When Yb5Re2O12 (C2/m) is calculated with DFT (r2SCAN), the net magnetization is 0.19 T and the P(E$_{F}$) is -93 %.
When NaPb$_{2}$NpBr$_{8}$ (sodium lead neptunium bromide) (P2/m, No. 10) is calculated with r²SCAN+U, the net magnetization is 0.11 T.